Simulation summary

At the r²SCAN+rVV10 level, NH2/H-terminated GaN(10-10) (NH2 on every top Ga, H on every top N) with 2.0 HCl nm⁻² adsorbed (0.99 nm² surface cell) shows a number of broken back bonds in the cell of 0.
According to DFT (PBEsol), diffusion of the interstitial H along the coincidence interface of tetragonal MoSi2(110) with Ru(0001) (domain matching at 7:19 surface unit cells, 4.2° twist, Ru carrying strains of 1.6% and 1.3%) (remark: the same calculation in r2SCAN missed its lab check; an idealized interface) has a segregation energy from the same defect in bulk MoSi2 (negative if bound) of -0.94 eV.
According to HSE06-D3//r²SCAN+rVV10, NMe3 adsorbed on bare monoclinic ZrO2(-111) (molecularly adsorbed at 0.75 per nm²) has an adsorption energy (negative if bound) of -1.49 eV.
At the ωB97M-V//ωB97X-D3(BJ) level, the gas-phase proton-transfer reaction GeCl4 + CH3SH → GeCl3SCH3 + HCl shows a Eckart tunneling factor at the highest transition state (100 °C) of 1.3, a Eckart tunneling factor at the highest transition state (200 °C) of 1.2, a Eckart tunneling factor at the highest transition state (300 °C) of 1.1 and a Eckart tunneling factor at the highest transition state (400 °C) of 1.1.
According to HSE06 hybrid DFT, Br on Se's site in Ge4Se3S (P-1) (an ordered alloy, on the 2i site with 3 Ge neighbours at a mean 2.56 Å) (remark: a charge may not be stable; a further charge may be stable; this method missed its lab check) has a highest stable charge of 1 e and a lowest stable charge of -1 e.
At the HISS level, an N vacancy with added OH near the interface of Si3N4 on the polar faces of GaN (depth 1.4 Å in the GaN, Ga-polar (0001) face against Si3N4, interface 1) (remark: one site in one model; a lower state of another sort isn't counted; the passivant doesn't stay bonded at the defect; not checked against measurements) shows a binding energy (positive if bound) relative to a free OH radical (Fermi level at the CBM of GaN) of 5.35 eV.
At the r²SCAN molecular dynamics level, the recoil ejection of F from the surface of fluorinated anatase TiO2(101), with 5.2 terminal F and 5.2 bridging F per nm² (outermost F atom with 1 F-Ti bond to the surface, 6.392 eV recoil along the outward surface normal, 1.16 nm² cell, 0 K, single trajectory) shows a kinetic energy of the F along the normal (at 7.02 fs) of 4.71 eV, a kinetic energy of the F along the normal (at 15.72 fs) of 2.77 eV, a kinetic energy of the F along the normal (at 27.25 fs) of 1.52 eV, a kinetic energy of the F along the normal (at 39.7 fs) of 0.97 eV and a kinetic energy of the F along the normal (at 57.43 fs) of 0.71 eV.
According to DFT (PBEsol), Ti occupying a Si site at the coincidence-site-lattice Σ5 (210)[001] symmetric tilt boundary in fluorite NiSi2 (solute coverage of one atom per 1.30 nm²) (remark: not checked against measurements; the solute relaxes over 1 Å off that site) has a segregation energy from a substitutional site in bulk NiSi2 (negative if bound) (most stable site) of -0.81 eV.
At the r²SCAN with HSE06 band edges + a polaron self-interaction correction level, a potassium atom occupying a magnesium lattice site in ordered Mg0.5Zn0.5O (Pmc21, no. 26) (ordered phase of the alloy) (remark: such peaks were too low in GaN; this method missed its lab check on levels) shows an emission peak if radiative (electron capture at charge 0) of 1.68 eV.
At the rev-vdW-DF2 level, an ordered monolayer of the thiol C6H5F9S (R-SH → RS* + ½ H2, R = 1H,1H,2H,2H-perfluorohexyl) on clean TiN(100) (grafting density 3.74 molecules/nm², 2 per simulation cell) (remark: this kind of calculation missed its lab check; such changes were mostly too negative) shows a change in work function on coating of 2.50 eV.
At the DD-PBE0 on HSE06 geometries level, the silicon-scandium pair (Si(Hf)–Sc(Hf)) in ferroelectric orthorhombic HfO2 (0 charge state, S = 1/2, symmetry close to C1) (remark: a lower, rearranged state exists; the electron may be partly the host's own) shows a net spin on all the Hf atoms of -0.01 electrons, a net spin on all the O atoms of 1.02 electrons, a net spin on all the Sc atoms of 0.00 electrons and a net spin on all the Si atoms of -0.01 electrons.
According to HSE06 hybrid DFT, an O vacancy holding one H (charge 0; as H on metal; the missing O was bonded to 3 Ga and 1 Zn; nearest metals Ga at 1.7 Å, Ga at 1.9 Å, Ga at 2.5 Å, Zn at 2.7 Å and Ga at 3.6 Å) in In-Ga-Zn oxide (amorphous, 1:4:1 metal atomic ratio) (remark: not checked against measurements; a learned potential made the glass; it may ionize in a larger cell) has an energy relative to the mean of the two neighbouring charge states (positive if this form is never stable) of 1.18 eV.
According to HSE06-D3(BJ)//r²SCAN+rVV10, the etch step (*N)2(*NH)Si(OH) + H2O(g) → (*N)(*NH)Si(OH)2 + *NH (H2O breaking the Si-N back bond (to *N)) on amorphous Si3N4 with 4.3 NH2 and 4.3 NH per nm² (at the Si that starts bonded to O at 1.64, N at 1.71, N at 1.79 and N at 1.86 Å, whose 1.86 Å bond breaks, 1.16 nm² cell) (remark: its edge-sharing tetrahedra may be unusually reactive; one patch of a glass that a learned potential made; one site of one small amorphous model; the surface is metastable, as it has a lower form) has a theoretical gap of the thin slab with its surface states (with the products adsorbed) of 4.52 eV.
At the r2SCAN meta-GGA level, a Zn atom (with a share of the trapped electrons; neighbours O at 1.94, 1.98 and 1.99 Å; nearest metal Zn at 2.39 Å; 3.46 Å from the defect) at interstitial H (charge -1; as a hydroxyl; nearest metals Zn at 2.2 Å, Zn at 2.4 Å, Ga at 2.4 Å, Zn at 2.7 Å and Zn at 2.8 Å) in In-Ga-Zn oxide (amorphous, 1:3:6 metal atomic ratio) (remark: not checked against measurements; a learned potential made the glass; metals trap two of the electrons, and in HSE06 such forms are almost never as stable as charge +1; includes a lasting rearrangement of the glass; without the cell's charged background, about 0.2 eV higher per unit of positive charge; with the core hole its sign may differ) shows an initial-state Zn 1s binding-energy shift (relative to its element's mean in the defect-free film) of 0.31 eV and an initial-state Zn 1s binding-energy shift (relative to the same atom without the defect) of 0.78 eV.
At the HISS + transition-state theory with a kT/h prefactor level, a dangling bond of As3≡Ga• type near the In0.5Ga0.5As(110)/Al2O3 interface (1.2 Å into the In0.5Ga0.5As from interface 1, the upper (110) face of In0.5Ga0.5As against Al2O3, total charge +1, reaction: Ga-H → bare Ga + H in a nearby bond) (remark: one path at one site in one model; the bonds that change differ from those named; not checked against measurements) shows a log10 of the zero-point-corrected reverse rate per second (at 125 °C) of 10.3 and a log10 of the zero-point-corrected reverse rate per second (at 400 °C) of 11.6.
According to r²SCAN+rVV10 on rescaled r²SCAN geometries, Br trapped at a vacancy of Ni in Ni3Al (Pm-3m, no. 221) (Br coordinated by 8 Ni and 4 Al, vacancy formation energy included, Br referenced to Br2 gas and removed Ni to elemental Ni) (remark: not checked against measurements; run without spin, though r2SCAN would give the crystal moments) has a solution energy (without zero-point energy) of 2.68 eV and a solution energy (with zero-point energy from r2SCAN) of 2.70 eV.
At the PBEsol ΔSCF on r²SCAN+rVV10 geometries level, an O atom (in CO; bonded to C; O-C 1.14 Å) of the adsorbed product of the step Co(C5H5)(CO)* → Co(C5H5)* + CO* (earlier: CoCp(CO)2 dissociates at its bond to CO) on clean Al(111) (areal coverage of 0.91 per square nanometer) (remark: its lab check passed, but had no case like this; the product may have lower forms) shows a core-level O 1s binding energy (from the Fermi level, calibrated to one measured line) of 532.68 eV.
According to r2SCAN meta-GGA, a free-standing 1.24 nm thick (010) film of TiSi2 (Fddd, no. 70) (at 300 K with current in the [10-1] direction, ordered chlorine adatoms on the upper surface at 4.9 per nm², 18 atomic planes, both surfaces ending in silicon and cut 0.72 Å above the nearest underlying titanium plane, axes a, b, c in order of increasing length) (remark: not checked against measurements) has a ballistic conductance per width of 5.65 G₀/nm, a ballistic conductance per cross-sectional area of 0.355 ×10¹⁵ S/m², a ratio to the bulk's ballistic conductance per area of 0.609, a ratio to the bulk's conductivity (at the same constant relaxation time) of 0.400 and a ratio to the clean film's ballistic conductance (along the same crystal direction) of 0.768.
According to HSE06 hybrid DFT, interstitially incorporated C close to where the SiO2 film meets the Si(001) substrate in model 2 (interface 1, 1.3 Å deep in Si, 3 bonded Si neighbours when charged +1, 3 when charged -2) (remark: one site in one model; one charge is only metastable; includes a wider rearrangement of the stack; the defect moves or rebonds away from this site; this method missed its lab check; includes rebonding) has a vertical level above valence band of Si (charge +1 to 0) of 0.18 eV, a relaxation energy after the vertical transition (charge +1 to 0) of 0.19 eV, a vertical level above valence band of Si (charge 0 to +1) of -0.30 eV, a relaxation energy after the vertical transition (charge 0 to +1) of 0.29 eV and a mass-weighted displacement ΔQ between the charge states (+1/0) of 13.2 amu^½ Å.
According to PBE0-D3(BJ)/SMD//B3LYP-D4, the aqueous cleavage of the Si-Br bond of Si(SiH3)3-Br (a cluster model of silicon after a halogen's etch) by F⁻ (2 further explicit waters, etchant at 1 mol/L, associative path) (remark: this method missed its lab check; no saddle was found, so a constrained structure stands in for it) has a Gibbs energy of the second transition state relative to the separated reactants (Si-Br breaks, 25 °C) of -36.8 kJ/mol.
According to G0W0@ωB97X-D3(BJ)//ωB97X-D3(BJ), gaseous SiCl2(OSiMe3) (name: dichloro(trimethylsiloxo)silicon) (remark: not checked against measurements) has a binding energy of occupied level 1 (counted from the highest, with levels of like energy grouped) of 9.0 eV, a binding energy of occupied level 2 (counted from the highest, with levels of like energy grouped) of 11.0 eV, a binding energy of occupied level 3 (counted from the highest, with levels of like energy grouped) of 11.8 eV, a binding energy of occupied level 4 (counted from the highest, with levels of like energy grouped) of 12.1 eV, a binding energy of occupied level 5 (counted from the highest, with levels of like energy grouped) of 12.4 eV and a binding energy of occupied level 6 (counted from the highest, with levels of like energy grouped) of 12.7 eV.
At the r2SCAN meta-GGA level, a free-standing 1.19 nm thick (111) film of Au (Fm-3m, no. 225) (thickness: 5 atomic layers, adsorbate: F (ordered, top side only), coverage: 6.8 atoms/nm²) shows a relaxed interlayer spacing (layers 1 and 2 from the top) of 2.347 Å, a relaxed interlayer spacing (layers 2 and 3 from the top) of 2.375 Å and a relaxed interlayer spacing (layers 3 and 4 from the top) of 2.371 Å.
At the LAK on r²SCAN geometries level, an O atom (bonded to 3 Ga; 3.90 Å from the defect) at an O vacancy (charge 0; the missing O was bonded to 3 Ga; nearest metals Ga at 1.5 Å, Ga at 1.7 Å, Ga at 2.4 Å, Ga at 3.1 Å and Ga at 3.4 Å) in non-crystalline Ga-Zn oxide of metal composition Ga:Zn = 5:1 (remark: such values missed their lab check; a learned potential made the glass) shows a quadrupole coupling C_Q of ¹⁷O of 5.90 MHz.
At the r2SCAN meta-GGA level, a Zn atom (bonded to 4 O; 3.05 Å from the defect) at an O vacancy (charge 0; the missing O was bonded to 2 In and 2 Zn; nearest metals In at 1.7 Å, Zn at 1.7 Å, In at 2.4 Å, Zn at 2.7 Å and Zn at 3.1 Å) in In-Ga-Zn oxide (amorphous, 5:1:6 metal atomic ratio) (remark: such values missed their lab check; a learned potential made the glass) shows a quadrupole coupling C_Q of ⁶⁷Zn of 12.5 MHz and a field-gradient asymmetry η of 0.16.